When one impact of a neutral 5 eV Cl atom on adsorbate-free Ru(0001) (incident along the normal, on a line that passes 0.77 Å from Ru at the top and 1.30 Å from Ru 2.0 Å below the top, slab at 0 K) is calculated with r²SCAN molecular dynamics (remark: the total energy wasn't well conserved; one trajectory, not a mean), the highest single-atom ruthenium recoil energy in the target is 3.16 eV.